Simulation summary

ordered Hf₀.₇₅Zr₀.₂₅S₁.₂₅Se₀.₇₅ in Cm, no. 8, +1% biaxial strain in the (100) plane / PBE+D3(BJ) / harmonic average of the effective mass of holes over crystal directions 0.375 m_e / energy difference ΔE with respect to the unstrained lattice 2.197 meV atom⁻¹ / avg. in-plane stress (+ = tension) 1.498 GPa
BaSrTi2O6 in P4mm, -2% biaxial strain in the (110) plane / DFT-PBEsol / calculated energy band gap 1.77 eV [experiment: Ba0.5Sr0.5TiO3 (alloy, Pm-3m): optical gap = 3.05 eV (film, spin-coated at 5500 rpm on Si, annealed at 850 C, Tauc plot from reflectance)]
GdPtHgMg in F4̄3m, no. 216, at 4.5 GPa / PBEsol+U / net magnetization 1.81 Bohr magnetons per atom
HfNbTi₂Si₄ in Pmmm, no. 47, +1% biaxial strain in the (001) plane / DFT-PBEsol / calculated energy band gap 0.00 eV
hexagonal La₂O₃, +2% uniaxial strain along [0001] / DFT-PBE / strain averaged over the two transverse directions -0.479 %
LiAgCl2 in I41/amd / DFT (LDA) / theoretical density 4.345 g cm⁻³ / mean nearest-neighbor separation 2.499 Å / lattice constant a 5.209 Å / c 10.46 Å / mean first-shell distance ⟨R⟩ for the Cl site 2.463 Å
La₂Au₄GaSb in R3̄m, no. 166, +2.4% biaxial strain in the (10-10) plane / DFT-PBEsol / (101̄0) out-of-plane strain -3.371 %
ordered Mg₀.₅Zn₀.₅O in P1̄, no. 2 / MACE-MPA-0 (machine-learned potential) / ΔE relative to the C2/m configuration 0.599 meV atom⁻¹
GeSiN2O in P21 / DFT-PBEsol (remark: without LO-TO splitting) / ω_max(Γ) 985 1/cm
ordered YTa₀.₅Nb₀.₅O₄ in C2, no. 5, +3% uniaxial strain along [010] / DFT-PBE / calculated direct band gap 3.984 eV
AgPb₄O₄Cl in P4/n, no. 85, -2.25% biaxial strain in the (001) plane, other dimensions held / rev-vdW-DF2 / mean nearest-neighbor separation 2.287 Å / shortest center-to-vertex distance in the Pb coordination polyhedron 2.231 Å / longest Pb–X distance (X = first-shell neighbor) 2.288 Å
Li₂PdIn in F4̄3m, no. 216, +1% uniaxial strain along [111] / DFT-PBE / lattice constant a 6.419 Å / theoretical density 5.905 g cm⁻³ / mean nearest-neighbor separation 2.770 Å / shortest center-to-vertex distance in the Pd coordination polyhedron 2.768 Å / longest Pd–X distance (X = first-shell neighbor) 2.813 Å / strain averaged over the two transverse directions -0.249 %
zinc-blende GaN in F-43m, -1.2% biaxial strain in the (110) plane / GFN1-xTB (tight binding) / minimum optical phonon frequency ω_min at the Γ point (imaginary modes negative) 413.8 1/cm
LiWO₂ in R3̄m, no. 166 / DFT-PBEsol / formation energy from the elements -1.86 eV per atom
ScAlGa₂O₆ in R3, no. 146 / DFT-r2SCAN / calculated energy band gap 4.39 eV
InGa₄AlP₆ in P3m1, no. 156 / MS2 (remark: doubtful: it includes the strain energy of another functional's geometry) / formation energy from the elements -0.41 eV per atom